Formula & Space group & Case & Method & Result \\
\hline
Al$_3$CuNi & R3m & (11-20) facet, d$_{slab}$ = 8.3 Å & r²SCAN & computed electronic band gap 0.00 eV \\
Cl$_6$CsPbTl & P312 & (11-20) facet, d$_{slab}$ = 3.6 Å & HSE06 & computed minimum direct band gap 3.747 eV \\